compound & symmetry & case & functional & Sb Mössbauer shift δ (w.r.t. InSb) [mm/s] \\
\hline
Ca4BiSbN & I4mm & 121Sb Mössbauer spectrum & r²SCAN+rVV10 & 1.24 \\